DFT results

Compound, Space group, Case, Method, Carbon-13 contact hyperfine coupling [MHz], ¹³C anisotropic hyperfine parameter b (A∥ = a + 2b) [MHz], Integrated spin magnetization in the atom's Voronoi volume [electrons], Integrated s spin density inside the atomic PAW sphere [electrons], Spin-up minus spin-down p occupation in the atom's PAW sphere [electrons]
4H-silicon carbide, No. 186, "magnesium on the silicon site paired with the hydrogen interstitial, 4H polytype, charge +1, spin 1, on the quasi-cubic site of Si, about Cs symmetry, nucleus: C with 3 Si at 1.85 to 1.86 Å and 1 Mg at 2.16 Å, 3.39 Å from the atom with the most spin", HSE06, 20.0, 17.1, 0.364, 0.012, 0.198